monoclinic Br5In3Na2 in C2/m by DFT (PBEsol) (remark: doubtful) => m_e* 0.42 m_e
Cd2Zn4TeSSe4 in P1 by DFT (PBEsol) => bulk modulus B_0 59 GPa